Simulation summary

KRb2ScCl6 in R-3, no. 148; PBEsol; E_f -2.13 eV atom⁻¹
ordered NbW0.5Mo0.5 in P4mm, no. 99; PET-MAD-S 1.6 (machine-learned potential); E_f -0.03 eV atom⁻¹
CsVSSe2 in P-1, no. 2; HSE06; E_f -1.09 eV atom⁻¹
RbLiSnCl6 in P312, no. 149; r2SCAN+D3(BJ); E_f -1.70 eV atom⁻¹
ordered YNi4Sn0.5Ge0.5 in Immm, no. 71; PBEsol; E_f -0.47 eV atom⁻¹
NbMo2Pt in P4/mmm, no. 123; TM; E_f -0.15 eV atom⁻¹
LaTaTe4 in Cmc21, no. 36; LDA (remark: doubtful: it includes the strain energy of another functional's geometry); E_f -0.60 eV atom⁻¹
ordered In0.5Al0.5P0.25Sb0.75 in Pmm2, no. 25; PBEsol; E_f -0.13 eV atom⁻¹